DFT results

Crystal  Case  Functional  Remark  Surface segregation energy from a substitutional site in bulk Mo, solute at its most stable site on either fracture surface (negative if bound) [eV]
Ag at the Σ11 (113)[1-10] STGB in bcc Mo  one segregated atom for every 0.99 nm² of boundary  DFT-r2SCAN  not checked against measurements  -2.44